Calculations on CsK$_{5}$P$_{2}$ (space group P3m1, no. 156) with DFT-PBEsol yield a theoretical density of 2.280 g/cc, an average nearest-neighbor distance of 3.317 Å, a lattice parameter a of 5.656 Å, a lattice constant c of 10.26 Å and a mean distance d$_{avg}$ of the 11 nearest atoms from the Cs site of 3.676 Å.

Calculations on In5AlSb6 (space group Pm) with DFT-HSE06 yield a theoretical density of 5.420 g/cc, an average nearest-neighbor distance of 2.776 Å, a lattice parameter a of 7.936 Å, a b of 4.581 Å, a lattice constant c of 11.22 Å and a conventional unit-cell parameter β of 89.97 °.

Experiment gives unstrained O2 (β, R-3m) a density of 1.495 g/cm³ (crystallographic). Calculations on β-O (space group R-3m) (+1% biaxial strain in the (0001) plane) with HSE06+D3 yield a theoretical density of 1.372 g/cc.

With DFT-r2SCAN, we obtain for CaNiSi$_{2}$ (space group R-3m, no. 166) a theoretical density of 3.701 g/cc, an average nearest-neighbor distance of 2.497 Å, a lattice parameter a of 3.858 Å, a lattice constant c of 16.18 Å and a shortest interatomic distance involving Ni of 2.322 Å.

Calculations on CdAlNO (space group Pmc2$_{1}$, no. 26) with DFT-HSE06 yield a theoretical density of 5.502 g/cc, an average nearest-neighbor distance of 1.923 Å, a lattice parameter a of 3.222 Å, a b of 5.999 Å, a lattice constant c of 5.291 Å and a mean distance d$_{avg}$ of the 4 nearest atoms from the Cd site of 2.261 Å.

With DFT-PBEsol, we obtain for HfPtMn (space group I4mm, no. 107) a theoretical density of 14.65 g/cc, an average nearest-neighbor distance of 2.751 Å, a lattice parameter a of 3.287 Å, a lattice constant c of 8.990 Å and a mean distance d$_{avg}$ of the 14 nearest atoms from the Pt site of 2.944 Å.

With DFT-PBEsol, we obtain for Re$_{3}$Pd$_{5}$ (space group Cmmm, no. 65) a theoretical density of 15.70 g/cc, an average nearest-neighbor distance of 2.672 Å, a lattice parameter a of 7.660 Å, a b of 7.957 Å, a lattice constant c of 3.786 Å and a mean distance d$_{avg}$ of the 12 nearest atoms from the Re site of 2.727 Å.

With DFT-r2SCAN, we obtain for Nb$_{3}$MoRu$_{2}$ (space group P4/mmm, no. 123) a theoretical density of 9.915 g/cc, an average nearest-neighbor distance of 2.731 Å, a lattice parameter a of 3.188 Å, a lattice constant c of 9.505 Å and a mean distance d$_{avg}$ of the 8 nearest atoms from the Nb site of 2.756 Å.

Experimentally, SiO2 (P41212) has a density of 2.3 g/cm³ (cristobalite, tetragonal) and a = 4.97, c = 6.93 Å (low cristobalite). With DFT-r2SCAN, we obtain for α-cristobalite silicon(IV) oxide (space group P4$_{1}$2$_{1}$2, no. 92) a theoretical density of 2.312 g/cc, an average nearest-neighbor distance of 1.612 Å, a lattice parameter a of 4.990 Å, a lattice constant c of 6.932 Å and a shortest interatomic distance involving Si of 1.612 Å.

Calculations on GaAlAs$_{2}$ (space group Pmm2, no. 25) with DFT-r2SCAN yield a theoretical density of 4.484 g/cc, an average nearest-neighbor distance of 2.455 Å, a lattice parameter a of 4.014 Å, a b of 4.014 Å, a lattice constant c of 17.00 Å and a mean distance d$_{avg}$ of the 4 nearest atoms from the As site of 2.457 Å.

Calculations on ZrNiGe2 (space group P4/nmm) with DFT-r2SCAN yield a theoretical density of 7.589 g/cc, an average nearest-neighbor distance of 2.561 Å, a lattice parameter a of 3.798 Å, a lattice constant c of 8.953 Å and a mean distance d$_{avg}$ of the 4 nearest atoms from the Ni site of 2.365 Å.

Calculations on GaTaO4 (space group Immm) with DFT-HSE06 yield a theoretical density of 8.001 g/cc, an average nearest-neighbor distance of 1.948 Å, a lattice parameter a of 6.551 Å, a b of 6.576 Å and a lattice constant c of 12.13 Å.

Calculations on Sn$_{2}$ZrPbO$_{6}$ (space group P4mm, no. 99) with DFT-r2SCAN yield a theoretical density of 7.416 g/cc, an average nearest-neighbor distance of 2.130 Å, a lattice parameter a of 4.121 Å, a lattice constant c of 8.330 Å and a mean distance d$_{avg}$ of the 5 nearest atoms from the Zr site of 2.067 Å.

Calculations on Pt$_{12}$CuNi$_{2}$ (space group I4/m, no. 87) with DFT-PBEsol yield a theoretical density of 19.60 g/cc, an average nearest-neighbor distance of 2.680 Å, a lattice parameter a of 6.076 Å, a lattice constant c of 11.57 Å and a mean distance d$_{avg}$ of the 12 nearest atoms from the Cu site of 2.719 Å.

With DFT-r2SCAN, we obtain for VRu$_{2}$MoN$_{4}$ (space group P-3m1, no. 164) a theoretical density of 8.696 g/cc, an average nearest-neighbor distance of 2.098 Å, a lattice parameter a of 2.839 Å, a lattice constant c of 11.08 Å and a mean distance d$_{avg}$ of the 6 nearest atoms from the V site of 2.007 Å.

Calculations on BaPdRhGe2 (space group F222) (F222 order) with DFT-r2SCAN yield a theoretical density of 7.423 g/cc, an average nearest-neighbor distance of 2.643 Å, a lattice parameter a of 6.299 Å, a b of 11.93 Å and a lattice constant c of 17.57 Å.

Calculations on Ba4BiTe2Br (space group I4/mmm) with DFT-HSE06 yield a theoretical density of 5.218 g/cc, an average nearest-neighbor distance of 3.478 Å, a lattice parameter a of 7.015 Å, a lattice constant c of 14.14 Å and a mean distance d$_{avg}$ of the 6 nearest atoms from the Bi site of 3.481 Å.

With DFT-r2SCAN, we obtain for BaZn$_{2}$Si (space group R3m, no. 160) a theoretical density of 5.152 g/cc, an average nearest-neighbor distance of 2.751 Å, a lattice parameter a of 4.247 Å, a lattice constant c of 18.33 Å and a mean distance d$_{avg}$ of the 6 nearest atoms from the Zn site of 2.630 Å.

With DFT-PBEsol, we obtain for La$_{4}$AlSbSe$_{2}$ (space group P2/m, no. 10) a theoretical density of 5.980 g/cc, an average nearest-neighbor distance of 3.078 Å, a lattice parameter a of 7.632 Å, a b of 4.319 Å, a lattice constant c of 7.668 Å and a conventional unit-cell parameter β of 108.7 °.

Calculations on LuAuP$_{2}$ (space group P4/nmm, no. 129) with DFT-r2SCAN yield a theoretical density of 9.988 g/cc, an average nearest-neighbor distance of 2.731 Å, a lattice parameter a of 3.804 Å, a lattice constant c of 9.971 Å and a mean distance d$_{avg}$ of the 8 nearest atoms from the Au site of 2.707 Å.

Calculations on AgLaSe$_{2}$ (space group R-3m, no. 166) with DFT-r2SCAN yield a theoretical density of 6.438 g/cc, an average nearest-neighbor distance of 2.964 Å, a lattice parameter a of 4.394 Å, a lattice constant c of 18.73 Å and a mean distance d$_{avg}$ of the 6 nearest atoms from the La site of 3.008 Å.

With r2SCAN+D3(BJ), we obtain for V$_{2}$Pt$_{2}$S$_{6}$TeSe (space group P1, no. 1) a theoretical density of 6.266 g/cc, an average nearest-neighbor distance of 2.363 Å, a lattice parameter a of 6.598 Å, a b of 6.801 Å, a lattice constant c of 6.809 Å and an average distance from the V site to the atoms in its nearest-neighbour shell of 2.400 Å.

Calculations on K$_{2}$CaBr$_{4}$ (space group I4/mmm, no. 139) with DFT-HSE06 yield a theoretical density of 2.705 g/cc, an average nearest-neighbor distance of 2.940 Å, a lattice parameter a of 5.657 Å, a lattice constant c of 16.80 Å and a mean distance d$_{avg}$ of the 9 nearest atoms from the K site of 3.782 Å.

When NaSbTe2 (cubic, Fm-3m) is measured, the density is 5.24 g/cm³ (calculated from lattice parameters; quenched, metastable). Calculations on NaSbTe$_{2}$ (space group Amm2, no. 38) (P1 ordering, 50% unlike pairs) with DFT-HSE06 yield a theoretical density of 5.277 g/cc, an average nearest-neighbor distance of 3.012 Å, a lattice parameter a of 8.961 Å, a b of 8.942 Å and a lattice constant c of 12.56 Å.